DFT results

Q: What does r²SCAN+rVV10 give for polar orthorhombic (Pca21) ZrO₂ with La on 6.25% of the cation sites and F on 3.12% of the anion sites (unstressed, disorder represented by a single Zr₃₀La₂O₆₂F₂ quasirandom cell)?
A: The mean Born effective charge of La is 4.36 e, the mean Born effective charge of Zr is 5.35 e, the mean Born effective charge of O is -2.68 e and the mean Born effective charge of F is -1.60 e.

Q: What does r²SCAN+rVV10 give for polar orthorhombic (Pca21) Hf0.5Zr0.5O2 with La on 6.25% of the cation sites and compensating vacancies on 1.56% of the O sites ((001) film at -2% biaxial strain, one quasi-random Hf15Zr15La2O63 cell)?
A: The mean Born effective charge of La is 4.33 e, the mean Born effective charge of Hf is 5.23 e, the mean Born effective charge of Zr is 5.30 e and the mean Born effective charge of O is -2.65 e.

Task: estimate the r²SCAN+rVV10 result for polar o-HfO₂ with 6.25% of the cations replaced by La and 1.56% of the O sites left vacant as compensation ((111) film, +2% epitaxial strain, one Hf₃₀La₂O₆₃ SQS supercell).
Answer: mean Born effective charge of La 4.26 e, mean Born effective charge of Hf 5.18 e and mean Born effective charge of O -2.60 e

Q: What does r²SCAN+rVV10 give for polar o-ZrO₂ with 6.25% of the cations replaced by La and 1.56% of the O sites left vacant as compensation ((111) film, -2% epitaxial strain, one Zr₃₀La₂O₆₃ SQS supercell)?
A: The mean Born effective charge of La is 4.33 e, the mean Born effective charge of Zr is 5.35 e and the mean Born effective charge of O is -2.68 e.